Computed values

With transition-state theory with Eckart tunneling on PW6B95-D3(BJ)//ωB97X-D3(BJ), we obtain for the protonolysis reaction Al(CH3)2I(g) + HI(g) → Al(CH3)I2(g) + CH4(g) (remark: the same calculation in ωB97M-V missed its lab check on rates) a log10 of the rate constant in cm³ molecule⁻¹ s⁻¹ (100 °C, high-pressure limit) of -15.0, a log10 of the rate constant in cm³ molecule⁻¹ s⁻¹ (200 °C, high-pressure limit) of -14.6, a log10 of the rate constant in cm³ molecule⁻¹ s⁻¹ (300 °C, high-pressure limit) of -14.3 and a log10 of the rate constant in cm³ molecule⁻¹ s⁻¹ (400 °C, high-pressure limit) of -14.1.
With transition-state theory with Eckart tunneling on PW6B95-D3(BJ)//ωB97X-D3(BJ), we obtain for the gas-phase abstraction reaction Ru(C4H6)(PhEt) + NH2 → Ru(cyclo[C(CHCH3)CHCHCHCHCH])(CH2CHCHCH2) + NH3 (PhEt: ethylbenzene) (remark: not checked against measurements) a log10 of the rate constant in cm³ molecule⁻¹ s⁻¹ (100 °C, high-pressure limit) of -14.8, a log10 of the rate constant in cm³ molecule⁻¹ s⁻¹ (200 °C, high-pressure limit) of -14.5, a log10 of the rate constant in cm³ molecule⁻¹ s⁻¹ (300 °C, high-pressure limit) of -14.3 and a log10 of the rate constant in cm³ molecule⁻¹ s⁻¹ (400 °C, high-pressure limit) of -14.1.
Calculations on the gas-phase silylation reaction WO2Cl2 + Si2Cl6 → WO2(SiCl3)Cl + SiCl4 with transition-state theory with Eckart tunneling on ωB97M-V//ωB97X-D3(BJ) (remark: not checked against measurements) yield a log10 of the rate constant in cm³ molecule⁻¹ s⁻¹ (100 °C, high-pressure limit) of -48.9, a log10 of the rate constant in cm³ molecule⁻¹ s⁻¹ (200 °C, high-pressure limit) of -42.0, a log10 of the rate constant in cm³ molecule⁻¹ s⁻¹ (300 °C, high-pressure limit) of -37.4 and a log10 of the rate constant in cm³ molecule⁻¹ s⁻¹ (400 °C, high-pressure limit) of -34.2.
Calculations on the gas-phase protolysis MoCp2Cl2 + CH3OH → Mo(CH3O)Cp2Cl + HCl with transition-state theory with Eckart tunneling on PW6B95-D3(BJ)//ωB97X-D3(BJ) (remark: the same calculation in ωB97M-V missed its lab check on rates) yield a log10 of the rate constant in cm³ molecule⁻¹ s⁻¹ (100 °C, high-pressure limit) of -28.0, a log10 of the rate constant in cm³ molecule⁻¹ s⁻¹ (200 °C, high-pressure limit) of -25.3, a log10 of the rate constant in cm³ molecule⁻¹ s⁻¹ (300 °C, high-pressure limit) of -23.5 and a log10 of the rate constant in cm³ molecule⁻¹ s⁻¹ (400 °C, high-pressure limit) of -22.2.
Calculations on the abstraction reaction GeH4 + O → GeH3 + OH in the gas phase with transition-state theory with Eckart tunneling on PBE0-D3(BJ)//ωB97X-D3(BJ) yield a log10 of the rate constant in cm³ molecule⁻¹ s⁻¹ (100 °C, high-pressure limit) of -9.4, a log10 of the rate constant in cm³ molecule⁻¹ s⁻¹ (200 °C, high-pressure limit) of -9.5, a log10 of the rate constant in cm³ molecule⁻¹ s⁻¹ (300 °C, high-pressure limit) of -9.6 and a log10 of the rate constant in cm³ molecule⁻¹ s⁻¹ (400 °C, high-pressure limit) of -9.7.
With transition-state theory with Eckart tunneling on PBE0-D3(BJ)//ωB97X-D3(BJ), we obtain for the gas-phase protolysis Cu(iPr-amd) + HN(CH3)2 → Cu(N(CH3)2) + HiPr-amd (HiPr-amd: N,N'-diisopropylacetamidine, iPr-amd: N,N'-diisopropylacetamidinate) (remark: the same calculation in ωB97M-V missed its lab check on rates; in ωB97M-V at 300 °C it's limited by the products' separation, so only an upper bound; overstated, as the saddle lies below the reactants; the pair may be trapped as a complex) a log10 of the rate constant in cm³ molecule⁻¹ s⁻¹ (100 °C, high-pressure limit) of -19.2, a log10 of the rate constant in cm³ molecule⁻¹ s⁻¹ (200 °C, high-pressure limit) of -16.9, a log10 of the rate constant in cm³ molecule⁻¹ s⁻¹ (300 °C, high-pressure limit) of -15.4 and a log10 of the rate constant in cm³ molecule⁻¹ s⁻¹ (400 °C, high-pressure limit) of -14.3.
With transition-state theory with Eckart tunneling on CCSD(T)//ωB97X-D3(BJ), we obtain for the protonolysis reaction SiH(CH3)3(g) + CH3SH(g) → Si(CH3)3(SCH3)(g) + H2(g) (remark: the same calculation in ωB97M-V missed its lab check on rates) a log10 of the rate constant in cm³ molecule⁻¹ s⁻¹ (100 °C, high-pressure limit) of -41.0, a log10 of the rate constant in cm³ molecule⁻¹ s⁻¹ (200 °C, high-pressure limit) of -35.4, a log10 of the rate constant in cm³ molecule⁻¹ s⁻¹ (300 °C, high-pressure limit) of -31.6 and a log10 of the rate constant in cm³ molecule⁻¹ s⁻¹ (400 °C, high-pressure limit) of -29.0.
With transition-state theory with Eckart tunneling on r2SCAN-D4//ωB97X-D3(BJ), we obtain for the gas-phase reaction between Si(CH3)4 and NH2 yielding Si(CH2)(CH3)3 and NH3 by abstraction a log10 of the rate constant in cm³ molecule⁻¹ s⁻¹ (100 °C, high-pressure limit) of -13.5, a log10 of the rate constant in cm³ molecule⁻¹ s⁻¹ (200 °C, high-pressure limit) of -13.3, a log10 of the rate constant in cm³ molecule⁻¹ s⁻¹ (300 °C, high-pressure limit) of -13.2 and a log10 of the rate constant in cm³ molecule⁻¹ s⁻¹ (400 °C, high-pressure limit) of -13.0.
With transition-state theory with Eckart tunneling on PBE0-D3(BJ)//ωB97X-D3(BJ), we obtain for the gas-phase silylation Cu(dmap)2 + SiHCl3 → Cu(SiCl3)(dmap) + Hdmap (Hdmap: 1-dimethylamino-2-propanol, dmap: 1-dimethylamino-2-propoxide) (remark: not checked against measurements) a log10 of the rate constant in cm³ molecule⁻¹ s⁻¹ (100 °C, high-pressure limit) of -18.0, a log10 of the rate constant in cm³ molecule⁻¹ s⁻¹ (200 °C, high-pressure limit) of -17.6, a log10 of the rate constant in cm³ molecule⁻¹ s⁻¹ (300 °C, high-pressure limit) of -17.3 and a log10 of the rate constant in cm³ molecule⁻¹ s⁻¹ (400 °C, high-pressure limit) of -17.2.
With transition-state theory with Eckart tunneling on r2SCAN-D4//ωB97X-D3(BJ), we obtain for the vapor-phase conversion of Si(CH2CH3)3(CH3) and Zn(C2H5)2 into Si(CH2CH3)4 and Zn(C2H5)(CH3) by exchange of ligands (remark: not checked against measurements) a log10 of the rate constant in cm³ molecule⁻¹ s⁻¹ (100 °C, high-pressure limit) of -44.7, a log10 of the rate constant in cm³ molecule⁻¹ s⁻¹ (200 °C, high-pressure limit) of -38.9, a log10 of the rate constant in cm³ molecule⁻¹ s⁻¹ (300 °C, high-pressure limit) of -35.0 and a log10 of the rate constant in cm³ molecule⁻¹ s⁻¹ (400 °C, high-pressure limit) of -32.3.
Calculations on the gas-phase silylation Co(EtCp)2 + SiH4 → Co(EtCp)(SiH3) + EtCpH (EtCpH: 1-ethylcyclopentadiene) with transition-state theory with Eckart tunneling on ωB97M-V//ωB97X-D3(BJ) (remark: not checked against measurements; part of the path wasn't followed, so the barrier may be higher; needs a change of spin, so may be far slower) yield a log10 of the rate constant in cm³ molecule⁻¹ s⁻¹ (100 °C, doublet path, high-pressure limit) of -33.7, a log10 of the rate constant in cm³ molecule⁻¹ s⁻¹ (200 °C, doublet path, high-pressure limit) of -29.4, a log10 of the rate constant in cm³ molecule⁻¹ s⁻¹ (300 °C, doublet path, high-pressure limit) of -26.7 and a log10 of the rate constant in cm³ molecule⁻¹ s⁻¹ (400 °C, doublet path, high-pressure limit) of -24.7.
With transition-state theory with Eckart tunneling on PBE0-D3(BJ)//ωB97X-D3(BJ), we obtain for the gas-phase proton-transfer ligand exchange between WOCl4 and CH3C(O)OH forming WO(CH3C(O)O)Cl3 + HCl (remark: the same calculation in ωB97M-V missed its lab check on rates; overstated, as the saddle lies below the reactants) a log10 of the rate constant in cm³ molecule⁻¹ s⁻¹ (100 °C, high-pressure limit) of -13.4, a log10 of the rate constant in cm³ molecule⁻¹ s⁻¹ (200 °C, high-pressure limit) of -13.6, a log10 of the rate constant in cm³ molecule⁻¹ s⁻¹ (300 °C, high-pressure limit) of -13.7 and a log10 of the rate constant in cm³ molecule⁻¹ s⁻¹ (400 °C, high-pressure limit) of -13.8.
Calculations on the protonolysis reaction SiCl3F(g) + HF(g) → SiCl2F2(g) + HCl(g) with transition-state theory with Eckart tunneling on r2SCAN-D4//ωB97X-D3(BJ) (remark: the same calculation in ωB97M-V missed its lab check on rates) yield a log10 of the rate constant in cm³ molecule⁻¹ s⁻¹ (100 °C, high-pressure limit) of -27.6, a log10 of the rate constant in cm³ molecule⁻¹ s⁻¹ (200 °C, high-pressure limit) of -24.5, a log10 of the rate constant in cm³ molecule⁻¹ s⁻¹ (300 °C, high-pressure limit) of -22.5 and a log10 of the rate constant in cm³ molecule⁻¹ s⁻¹ (400 °C, high-pressure limit) of -21.1.
Calculations on the gas-phase ligand exchange AlH2(C2H5) + SiH4 → AlH3 + SiH3CH2CH3 with transition-state theory with Eckart tunneling on ωB97M-V//ωB97X-D3(BJ) (remark: not checked against measurements) yield a log10 of the rate constant in cm³ molecule⁻¹ s⁻¹ (100 °C, high-pressure limit) of -26.8, a log10 of the rate constant in cm³ molecule⁻¹ s⁻¹ (200 °C, high-pressure limit) of -24.1, a log10 of the rate constant in cm³ molecule⁻¹ s⁻¹ (300 °C, high-pressure limit) of -22.2 and a log10 of the rate constant in cm³ molecule⁻¹ s⁻¹ (400 °C, high-pressure limit) of -20.9.
Calculations on the gas-phase protolysis Pt(MeCp)(CH3)2(OH) + H2O → Pt(MeCp)(CH3)(OH)2 + CH4 with transition-state theory with Eckart tunneling on ωB97M-V//ωB97X-D3(BJ) (remark: this method missed its lab check on rates) yield a log10 of the rate constant in cm³ molecule⁻¹ s⁻¹ (100 °C, high-pressure limit) of -37.8, a log10 of the rate constant in cm³ molecule⁻¹ s⁻¹ (200 °C, high-pressure limit) of -32.9, a log10 of the rate constant in cm³ molecule⁻¹ s⁻¹ (300 °C, high-pressure limit) of -29.6 and a log10 of the rate constant in cm³ molecule⁻¹ s⁻¹ (400 °C, high-pressure limit) of -27.2.
Calculations on the vapor-phase conversion of GeH(CH3)3 and Al(CH3)3 into Ge(CH3)4 and AlH(CH3)2 by exchange of ligands with transition-state theory with Eckart tunneling on r2SCAN-D4//ωB97X-D3(BJ) (remark: not checked against measurements) yield a log10 of the rate constant in cm³ molecule⁻¹ s⁻¹ (100 °C, high-pressure limit) of -27.8, a log10 of the rate constant in cm³ molecule⁻¹ s⁻¹ (200 °C, high-pressure limit) of -25.1, a log10 of the rate constant in cm³ molecule⁻¹ s⁻¹ (300 °C, high-pressure limit) of -23.3 and a log10 of the rate constant in cm³ molecule⁻¹ s⁻¹ (400 °C, high-pressure limit) of -22.0.
With transition-state theory with Eckart tunneling on r2SCAN-D4//ωB97X-D3(BJ), we obtain for the gas-phase ligand exchange BBr3 + SiCl(CH3)3 → BBr2Cl + SiBr(CH3)3 (remark: not checked against measurements) a log10 of the rate constant in cm³ molecule⁻¹ s⁻¹ (100 °C, high-pressure limit) of -30.0, a log10 of the rate constant in cm³ molecule⁻¹ s⁻¹ (200 °C, high-pressure limit) of -26.9, a log10 of the rate constant in cm³ molecule⁻¹ s⁻¹ (300 °C, high-pressure limit) of -24.8 and a log10 of the rate constant in cm³ molecule⁻¹ s⁻¹ (400 °C, high-pressure limit) of -23.3.
Calculations on the vapor-phase conversion of SiBr4 and SiH2Cl2 into SiHBr3 and SiHBrCl2 by exchange of ligands with transition-state theory with Eckart tunneling on PBE0-D3(BJ)//ωB97X-D3(BJ) (remark: not checked against measurements) yield a log10 of the rate constant in cm³ molecule⁻¹ s⁻¹ (100 °C, high-pressure limit) of -37.4, a log10 of the rate constant in cm³ molecule⁻¹ s⁻¹ (200 °C, high-pressure limit) of -32.7, a log10 of the rate constant in cm³ molecule⁻¹ s⁻¹ (300 °C, high-pressure limit) of -29.6 and a log10 of the rate constant in cm³ molecule⁻¹ s⁻¹ (400 °C, high-pressure limit) of -27.4.
Calculations on the abstraction reaction Nb(CH3)3Cl2 + O → Nb(CH2)(CH3)2Cl2 + OH in the gas phase with transition-state theory with Eckart tunneling on r2SCAN-D4//ωB97X-D3(BJ) (remark: not checked against measurements; the pair may be trapped as a complex) yield a log10 of the rate constant in cm³ molecule⁻¹ s⁻¹ (100 °C, high-pressure limit) of -9.3, a log10 of the rate constant in cm³ molecule⁻¹ s⁻¹ (200 °C, high-pressure limit) of -9.3, a log10 of the rate constant in cm³ molecule⁻¹ s⁻¹ (300 °C, high-pressure limit) of -9.3 and a log10 of the rate constant in cm³ molecule⁻¹ s⁻¹ (400 °C, high-pressure limit) of -9.4.
Calculations on the gas-phase reaction of tetracarbonyl(cyclopentadienyl)tantalum with HCl to form TaCl(CO)4 and cyclopentadiene with transition-state theory with Eckart tunneling on ωB97M-V//ωB97X-D3(BJ) (remark: this method missed its lab check on rates) yield a log10 of the rate constant in cm³ molecule⁻¹ s⁻¹ (100 °C, high-pressure limit) of -35.7, a log10 of the rate constant in cm³ molecule⁻¹ s⁻¹ (200 °C, high-pressure limit) of -31.0, a log10 of the rate constant in cm³ molecule⁻¹ s⁻¹ (300 °C, high-pressure limit) of -27.9 and a log10 of the rate constant in cm³ molecule⁻¹ s⁻¹ (400 °C, high-pressure limit) of -25.7.
With transition-state theory with Eckart tunneling on CCSD(T)//ωB97X-D3(BJ), we obtain for the protonolysis reaction WOCl4(g) + CH3CH2OH(g) → WO(CH3CH2O)Cl3(g) + HCl(g) (remark: the same calculation in ωB97M-V missed its lab check on rates; overstated, as the saddle lies below the reactants; its basis overbinds saddles with such heavy atoms, so the barrier is probably too low) a log10 of the rate constant in cm³ molecule⁻¹ s⁻¹ (100 °C, high-pressure limit) of -13.3, a log10 of the rate constant in cm³ molecule⁻¹ s⁻¹ (200 °C, high-pressure limit) of -13.6, a log10 of the rate constant in cm³ molecule⁻¹ s⁻¹ (300 °C, high-pressure limit) of -13.7 and a log10 of the rate constant in cm³ molecule⁻¹ s⁻¹ (400 °C, high-pressure limit) of -13.8.
With transition-state theory with Eckart tunneling on PBE0-D3(BJ)//ωB97X-D3(BJ), we obtain for the protonolysis reaction SiBr4(g) + H2O2(g) → SiBr3OOH(g) + HBr(g) (remark: the same calculation in ωB97M-V missed its lab check on rates) a log10 of the rate constant in cm³ molecule⁻¹ s⁻¹ (100 °C, high-pressure limit) of -26.0, a log10 of the rate constant in cm³ molecule⁻¹ s⁻¹ (200 °C, high-pressure limit) of -23.5, a log10 of the rate constant in cm³ molecule⁻¹ s⁻¹ (300 °C, high-pressure limit) of -21.7 and a log10 of the rate constant in cm³ molecule⁻¹ s⁻¹ (400 °C, high-pressure limit) of -20.5.
With transition-state theory with Eckart tunneling on PBE0-D3(BJ)//ωB97X-D3(BJ), we obtain for the oxidative addition IrCl(CO)2(g) + CH3CH2I(g) → Ir(C2H5)ClI(CO)2(g) (remark: the same calculation in ωB97M-V missed its lab check on rates; may be far slower at low pressure; backside and radical paths weren't searched) a log10 of the rate constant in cm³ molecule⁻¹ s⁻¹ (100 °C, high-pressure limit) of -16.1, a log10 of the rate constant in cm³ molecule⁻¹ s⁻¹ (200 °C, high-pressure limit) of -15.9, a log10 of the rate constant in cm³ molecule⁻¹ s⁻¹ (300 °C, high-pressure limit) of -15.8 and a log10 of the rate constant in cm³ molecule⁻¹ s⁻¹ (400 °C, high-pressure limit) of -15.6.
With transition-state theory with Eckart tunneling on r2SCAN-D4//ωB97X-D3(BJ), we obtain for the gas-phase abstraction process Al(CH3CH(CH3)O)(CH3)2 + H → Al(CH3C(CH3)O)(CH3)2 + H2 a log10 of the rate constant in cm³ molecule⁻¹ s⁻¹ (100 °C, high-pressure limit) of -10.3, a log10 of the rate constant in cm³ molecule⁻¹ s⁻¹ (200 °C, high-pressure limit) of -10.5, a log10 of the rate constant in cm³ molecule⁻¹ s⁻¹ (300 °C, high-pressure limit) of -10.6 and a log10 of the rate constant in cm³ molecule⁻¹ s⁻¹ (400 °C, high-pressure limit) of -10.6.
With transition-state theory with Eckart tunneling on ωB97M-V//ωB97X-D3(BJ), we obtain for the gas-phase protolysis Si(CH3)3(N(CH3)2) + CH3CH2OH → Si(CH3)2(N(CH3)2)(OCH2CH3) + CH4 (remark: this method missed its lab check on rates) a log10 of the rate constant in cm³ molecule⁻¹ s⁻¹ (100 °C, high-pressure limit) of -40.1, a log10 of the rate constant in cm³ molecule⁻¹ s⁻¹ (200 °C, high-pressure limit) of -35.0, a log10 of the rate constant in cm³ molecule⁻¹ s⁻¹ (300 °C, high-pressure limit) of -31.6 and a log10 of the rate constant in cm³ molecule⁻¹ s⁻¹ (400 °C, high-pressure limit) of -29.2.
Calculations on the abstraction reaction RhH(CO)4 + O → Rh(CO)4 + OH in the gas phase with transition-state theory with Eckart tunneling on r2SCAN-D4//ωB97X-D3(BJ) (remark: not checked against measurements; a lower saddle may exist; overstated, as the saddle lies below the reactants) yield a log10 of the rate constant in cm³ molecule⁻¹ s⁻¹ (100 °C, high-pressure limit) of -9.7, a log10 of the rate constant in cm³ molecule⁻¹ s⁻¹ (200 °C, high-pressure limit) of -9.9, a log10 of the rate constant in cm³ molecule⁻¹ s⁻¹ (300 °C, high-pressure limit) of -10.1 and a log10 of the rate constant in cm³ molecule⁻¹ s⁻¹ (400 °C, high-pressure limit) of -10.2.
With transition-state theory with Eckart tunneling on PBE0-D3(BJ)//ωB97X-D3(BJ), we obtain for the gas-phase protolysis WH2Cp2 + CH3CH2OH → WH(CH3CH2O)Cp2 + H2 (remark: the same calculation in ωB97M-V missed its lab check on rates) a log10 of the rate constant in cm³ molecule⁻¹ s⁻¹ (100 °C, high-pressure limit) of -45.0, a log10 of the rate constant in cm³ molecule⁻¹ s⁻¹ (200 °C, high-pressure limit) of -38.7, a log10 of the rate constant in cm³ molecule⁻¹ s⁻¹ (300 °C, high-pressure limit) of -34.5 and a log10 of the rate constant in cm³ molecule⁻¹ s⁻¹ (400 °C, high-pressure limit) of -31.5.
With transition-state theory with Eckart tunneling on PW6B95-D3(BJ)//ωB97X-D3(BJ), we obtain for the gas-phase protolysis MoCp2Cl2 + HI → MoCpCl2I + CpH (remark: the same calculation in ωB97M-V missed its lab check on rates; needs a change of spin, so may be far slower) a log10 of the rate constant in cm³ molecule⁻¹ s⁻¹ (100 °C, triplet path, high-pressure limit) of -32.5, a log10 of the rate constant in cm³ molecule⁻¹ s⁻¹ (200 °C, triplet path, high-pressure limit) of -28.4, a log10 of the rate constant in cm³ molecule⁻¹ s⁻¹ (300 °C, triplet path, high-pressure limit) of -25.8 and a log10 of the rate constant in cm³ molecule⁻¹ s⁻¹ (400 °C, triplet path, high-pressure limit) of -23.9.
With transition-state theory with Eckart tunneling on PBE0-D3(BJ)//ωB97X-D3(BJ), we obtain for the gas-phase abstraction Ru(acac)2(CO)2 + CH3 → Ru(CH3C(O)CHC(CH2)O)(acac)(CO)2 + CH4 (acac: acetylacetonate) (remark: not checked against measurements) a log10 of the rate constant in cm³ molecule⁻¹ s⁻¹ (100 °C, high-pressure limit) of -16.0, a log10 of the rate constant in cm³ molecule⁻¹ s⁻¹ (200 °C, high-pressure limit) of -15.6, a log10 of the rate constant in cm³ molecule⁻¹ s⁻¹ (300 °C, high-pressure limit) of -15.2 and a log10 of the rate constant in cm³ molecule⁻¹ s⁻¹ (400 °C, high-pressure limit) of -14.9.
With transition-state theory with Eckart tunneling on ωB97M-V//ωB97X-D3(BJ), we obtain for the gas-phase ligand exchange Sn(N(CH3)2)4 + SiH2Cl2 → Sn(N(CH3)2)3Cl + SiH2ClN(CH3)2 (remark: not checked against measurements; part of the path wasn't followed, so the barrier may be higher; a lower saddle may exist; overstated, as the saddle lies below the reactants) a log10 of the rate constant in cm³ molecule⁻¹ s⁻¹ (100 °C, high-pressure limit) of -15.5, a log10 of the rate constant in cm³ molecule⁻¹ s⁻¹ (200 °C, high-pressure limit) of -15.6, a log10 of the rate constant in cm³ molecule⁻¹ s⁻¹ (300 °C, high-pressure limit) of -15.6 and a log10 of the rate constant in cm³ molecule⁻¹ s⁻¹ (400 °C, high-pressure limit) of -15.5.
With transition-state theory with Eckart tunneling on r2SCAN-D4//ωB97X-D3(BJ), we obtain for the gas-phase reaction of copper N,N'-dimethylacetamidinate, Cu(Me-amd), with OH to form Cu(CH3NC(CH2)NCH3) and H2O (Me-amd: N,N'-dimethylacetamidinate) (remark: not checked against measurements; in ωB97M-V at 300 °C it's limited by collisions, so only an upper bound; overstated, as the saddle lies below the reactants; the pair may be trapped as a complex) a log10 of the rate constant in cm³ molecule⁻¹ s⁻¹ (100 °C, high-pressure limit) of -9.2, a log10 of the rate constant in cm³ molecule⁻¹ s⁻¹ (200 °C, high-pressure limit) of -9.2, a log10 of the rate constant in cm³ molecule⁻¹ s⁻¹ (300 °C, high-pressure limit) of -9.2 and a log10 of the rate constant in cm³ molecule⁻¹ s⁻¹ (400 °C, high-pressure limit) of -9.1.
With transition-state theory with Eckart tunneling on PW6B95-D3(BJ)//ωB97X-D3(BJ), we obtain for the protonolysis reaction Ta(OH)3Br2(g) + H2O(g) → Ta(OH)4Br(g) + HBr(g) (remark: the same calculation in ωB97M-V missed its lab check on rates; overstated, as the saddle lies below the reactants) a log10 of the rate constant in cm³ molecule⁻¹ s⁻¹ (100 °C, high-pressure limit) of -13.5, a log10 of the rate constant in cm³ molecule⁻¹ s⁻¹ (200 °C, high-pressure limit) of -13.7, a log10 of the rate constant in cm³ molecule⁻¹ s⁻¹ (300 °C, high-pressure limit) of -13.7 and a log10 of the rate constant in cm³ molecule⁻¹ s⁻¹ (400 °C, high-pressure limit) of -13.8.